DFT results

crystal	space group	system	functional	result
PdRb$_2$AsP	P2$_1$/m	biaxial ε$_∥$ = +2.4%, (001) plane	DFT (r2SCAN)	longest P bond length in the first coordination shell 2.404 Å; out-of-plane strain normal to (001) -2.821 %
KNa2P	Pmmn	+0.75% biaxial strain in the (001) plane	hybrid DFT (HSE06)	longest P bond length in the first coordination shell 2.964 Å; out-of-plane strain normal to (001) -0.925 %
MoP2	C2/m	+1.5% biaxial strain in the (001) plane	DFT (r2SCAN)	longest P bond length in the first coordination shell 2.760 Å; out-of-plane strain normal to (001) -0.933 %
Al$_5$P$_2$As$_2$Sb	Imm2	under an applied pressure of 4 GPa	DFT (r2SCAN)	longest P bond length in the first coordination shell 2.367 Å; relative volume variation -4.620 %
Al$_3$GaN$_3$P	Amm2	-	DFT (r2SCAN)	longest P bond length in the first coordination shell 2.222 Å
KAu2PSe4	I222, #23	pressure: 3 GPa	hybrid DFT (HSE06)	longest P bond length in the first coordination shell 2.217 Å; relative volume variation -13.96 %
In$_2$Al$_2$PAsSb$_2$	Fmm2	ε_[100] = +2%, uniaxial	hybrid DFT (HSE06)	longest P bond length in the first coordination shell 2.587 Å; average Poisson strain -0.511 %
YPSe$_4$	P$\bar{1}$	under an applied pressure of 1.5 GPa	HSE06+D3	longest P bond length in the first coordination shell 2.217 Å; relative volume variation -7.713 %
Al2B4N3P3	C222	+1.5% uniaxial strain along [100]	DFT (r2SCAN)	longest P bond length in the first coordination shell 2.268 Å; average Poisson strain -0.429 %
ordered NbAs$_{0.25}$P$_{0.75}$	C2	biaxial ε$_∥$ = +1.5%, (001) plane	DFT (r2SCAN)	longest P bond length in the first coordination shell 2.616 Å; out-of-plane strain normal to (001) -0.633 %
InAl5PAs5	Pmm2	at 8 GPa	DFT (r2SCAN)	longest P bond length in the first coordination shell 2.472 Å; relative volume variation -8.439 %
Mg$_2$Si$_2$PSbAs$_2$	C2	biaxial ε$_∥$ = +3%, (001) plane	DFT (r2SCAN)	longest P bond length in the first coordination shell 2.568 Å; out-of-plane strain normal to (001) -2.179 %
HgP2	Pna21	-1.5% uniaxial strain along [001]	DFT (r2SCAN)	longest P bond length in the first coordination shell 2.559 Å; average Poisson strain 0.466 %
OsSi$_4$P$_4$	P1	ε_[010] = +1.5%, uniaxial	DFT (r2SCAN)	longest P bond length in the first coordination shell 2.475 Å; average Poisson strain -0.329 %
SnCdPAs	I2$_1$2$_1$2$_1$	biaxial ε$_∥$ = +1%, (100) plane	DFT (r2SCAN)	longest P bond length in the first coordination shell 2.589 Å; out-of-plane strain normal to (100) -1.159 %
AgP$_2$ (silver diphosphide)	P2$_1$/c	biaxial ε$_∥$ = +2%, (100) plane	DFT (r2SCAN)	longest P bond length in the first coordination shell 2.721 Å; out-of-plane strain normal to (100) -1.379 %
Cu$_2$PtNiSr$_4$P$_4$	Imm2	-	DFT (r2SCAN)	longest P bond length in the first coordination shell 2.441 Å
WP2	C2/m	+1.5% biaxial strain in the (100) plane	DFT (r2SCAN)	longest P bond length in the first coordination shell 2.758 Å; out-of-plane strain normal to (100) -0.826 %